Calculated properties

## bare (110)-oriented Mo, band of the C-H stretch of CH3 bonded to Ga and Mo (the lower in wavenumber of 2 such; one mode per cell) at the reacting site after the step GaMe3 → GaMe2* + Me*, cell area 1.1 nm²
rev-vdW-DF2 results
remark: not checked against measurements; the product may have lower forms
IR intensity per cell from the dynamic dipole normal to the surface: 0.5 km/mol

## amorphous In-Zn-O with In:Zn = 1:2, O atom (bonded to 1 In and 3 Zn; 3.34 Å from the defect) at an O vacancy holding two H (charge +2; as one H on metal and a hydroxyl; the missing O was bonded to 2 In and 1 Zn; nearest metals Zn at 1.9 Å, In at 2.0 Å, In at 2.0 Å, In at 3.2 Å and Zn at 3.9 Å)
LAK on r²SCAN geometries results
remark: such values missed their lab check; a learned potential made the glass; the sign means little, as η is near 1
C_Q (e²qQ/h) of ¹⁷O: 1.72 MHz